compound	symmetry	functional	remark	ΔH_mix relative to LuAlO3 (R32) and GaAlO3 (R32) [meV atom⁻¹]
LuGaAl2O6	R3, No. 146	PW91	doubtful: it includes the strain energy of another functional's geometry	-2.009